Calculated properties

PBE0-D3(BJ)//ωB97X-D3(BJ) gives the gas-phase reaction WOCl₄(C5H5N) → WCl₄(C5H5N) + O (py: pyridine) (remark: not checked against measurements) an energy required to break the bond at T = 0 K of 5.62 eV. CCSD(T)//ωB97X-D3(BJ) gives the gas-phase dissociation MoCpCl2 → MoCl2 + Cp (remark: not checked against measurements) an energy required to break the bond at T = 0 K of 3.95 eV. ωB97M-V//ωB97X-D3(BJ) predicts that the gas-phase dissociation Pd(OH)(hfac) → Pd(OH) + hfac (hfac: hexafluoroacetylacetonato) (remark: not checked against measurements) has an energy required to break the bond at T = 0 K of 2.84 eV. CCSD(T)//ωB97X-D3(BJ) predicts that the gas-phase dissociation Mg(NHMe)(NEtMe) → Mg(NHMe) + NEtMe (remark: not checked against measurements) has an energy required to break the bond at T = 0 K of 3.05 eV. PBE0-D3(BJ)//ωB97X-D3(BJ) predicts that the gas-phase dissociation SbCl3(PMe3) → SbCl3 + PMe3 (remark: not checked against measurements) has an energy required to break the bond at T = 0 K of 0.82 eV. B2GP-PLYP-D3(BJ)//ωB97X-D3(BJ) predicts that the gas-phase dissociation NbO(OH)(OiPr)2 → Nb(OH)(OiPr)2 + O (remark: not checked against measurements; a ground state's spin is unsure) has an energy required to break the bond at T = 0 K of 7.92 eV. ωB97M-V//ωB97X-D3(BJ) predicts that the reaction BH₂(NiPr₂)(g) → BH(NiPr₂)(g) + H(g) (remark: not checked against measurements) has an energy required to break the bond at T = 0 K of 4.55 eV. B2GP-PLYP-D3(BJ)//ωB97X-D3(BJ) gives the gas-phase dissociation Ti(SiMe3)(OMe)3 → Ti(OMe)3 + SiMe3 (remark: not checked against measurements) an energy required to break the bond at T = 0 K of 2.18 eV. ωB97M-V//ωB97X-D3(BJ) predicts that the gas-phase dissociation Si(OMe)3(Me-amd) → Si(OMe)3 + Me-amd (Me-amd: N,N'-dimethylacetamidinato) (remark: not checked against measurements) has an energy required to break the bond at T = 0 K of 4.51 eV. r2SCAN-D4//ωB97X-D3(BJ) predicts that the dissociation of gaseous BCl₂(NiPr₂) into BCl₂ and NiPr₂ (remark: not checked against measurements) has an energy required to break the bond at T = 0 K of 4.78 eV. PBE0-D3(BJ)//ωB97X-D3(BJ) gives the gas-phase dissociation Cr(CO)4(NMe3) → Cr(CO)3(NMe3) + CO (remark: not checked against measurements) an energy required to break the bond at T = 0 K of 1.52 eV. r2SCAN-D4//ωB97X-D3(BJ) predicts that the gas-phase dissociation Co(CO)(NO)(py) → Co(NO)(py) + CO (py: pyridine) (remark: not checked against measurements; the double hybrid and the other functionals disagree) has an energy required to break the bond at T = 0 K of 0.94 eV. ωB97M-V//ωB97X-D3(BJ) predicts that the gas-phase dissociation Mg(EtCp)(OH) → Mg(EtCp) + OH (remark: not checked against measurements) has an energy required to break the bond at T = 0 K of 4.73 eV. CCSD(T)//ωB97X-D3(BJ) predicts that the gas-phase dissociation Al(NEtMe)2 → Al(NEtMe) + NEtMe (remark: not checked against measurements) has an energy required to break the bond at T = 0 K of 2.03 eV.